Calculated properties

A C atom (bonded to 3 H and Si; one of 2 alike) of intact adsorbed SiMe2(NMe2)2 on F-terminated monoclinic HfO₂(001) (7.6 bridging F/nm²) (adsorbate coverage of 0.95 per nm²) was studied in HSE06 ΔSCF on r2SCAN+rVV10 geometries (remark: its lab check passed, but had no case like this; one of several forms of this termination; the surface is metastable, as it has a lower form), where its core-level C 1s binding energy (from the vacuum level of the adsorbate-free surface, calibrated to one measured line) equals 289.97 eV. A C atom (in C5H7NiO2; bonded to H and 2 C) of the adsorbed product of the step O-H* + Ni(acac)2 → O-Ni(acac)* + Hacac on α-cristobalite SiO₂(101) surface with 4.9 single silanol groups per nm² (adsorbate coverage of 0.61 per nm²) was studied in r2SCAN ΔSCF on r2SCAN+rVV10 geometries (remark: its lab check passed, but had no case like this; the product may have lower forms), where its core-level C 1s binding energy (from the vacuum level of the adsorbate-free surface, calibrated to one measured line) equals 289.99 eV. Within r2SCAN ΔSCF on r2SCAN+rVV10 geometries, a C atom (in C5HF6O2; bonded to O and 2 C, and to N of the surface; one of 2 alike) of reacted hexafluoroacetylacetone (enol) (split into C5HF6O2 (on N and Si) and H (on N)) on clean (0001) surface of β-Si₃N₄ (adsorbate coverage of 0.67 per nm²) (remark: its lab check passed, but had no case like this; the surface is metastable, as it has a lower form; other products may be lower) is found to have a core-level C 1s binding energy (from the vacuum level of the adsorbate-free surface, calibrated to one measured line) of 293.69 eV. Within HSE06 ΔSCF on r2SCAN+rVV10 geometries, a C atom (bonded to 3 H and N; one of 8 alike) of intact adsorbed Hf(NMe2)4 on bare β-Ga2O3(010) (coverage 0.73 per nm²) (remark: its lab check passed, but had no case like this; the surface is metastable, as it has a lower form; partly dissociated, with a bond stretched by over 18%; a bond of the surface opens) is found to have a core-level C 1s binding energy (from the vacuum level of the adsorbate-free surface, calibrated to one measured line) of 291.44 eV. Within r2SCAN ΔSCF on r2SCAN+rVV10 geometries, a C atom (in C6H16HfN2; bonded to 2 H, N and C; one of 2 alike) of the adsorbed product of the step O-H* + O-Hf(NEtMe)3* → (O)2Hf(NEtMe)2* + HNEtMe (earlier: Hf(NEtMe)4 binds at O-H and loses NEtMe as HNEtMe) on surface-hydroxylated m-ZrO₂(001) (7.5 OH_br/nm²) (adsorbate coverage of 0.93 per nm²) (remark: its lab check passed, but had no case like this; the product may have lower forms) is found to have a core-level C 1s binding energy (from the vacuum level of the adsorbate-free surface, calibrated to one measured line) of 290.33 eV. Within HSE06 ΔSCF on r2SCAN+rVV10 geometries, a C atom (bonded to 2 H, O and C) of intact adsorbed EtOH on OH-terminated anatase TiO₂(001) (4.7 terminal OH nm⁻²) (adsorbate coverage of 0.78 per nm²) (remark: the real surface's full reconstruction is left out) is found to have a core-level C 1s binding energy (from the vacuum level of the adsorbate-free surface, calibrated to one measured line) of 292.41 eV. A C atom (in C4H11NSi; bonded to 2 H, N and C; one of 2 alike) of reacted SiH3(NEt2) (split into C4H11NSi (on O and Ru) and 2 × H (on Ru)) on (2×2)-O_hcp/Ru(0001) at θ_O = 0.25 (adsorbate coverage of 0.99 per nm²) was studied in PBEsol ΔSCF on r2SCAN+rVV10 geometries (remark: its lab check passed, but had no case like this; other products may be lower), where its core-level C 1s binding energy (from the Fermi level, calibrated to one measured line) equals 285.30 eV. Within r2SCAN ΔSCF on r2SCAN+rVV10 geometries, a C atom (in C4H13AlNO; bonded to 3 H and N; one of 2 alike) of the adsorbed product of the step O-AlH2(NEtMe2)* + H2O → O-AlH(OH)(NEtMe2)* + H2 (earlier: AlH3(NEtMe2) binds at O-H and loses H as H2) on hydroxylated α-Al₂O₃(0001) (15.3 bridging OH/nm²) (adsorbate coverage of 0.73 per nm²) (remark: its lab check passed, but had no case like this; the product may have lower forms) is found to have a core-level C 1s binding energy (from the vacuum level of the adsorbate-free surface, calibrated to one measured line) of 289.80 eV.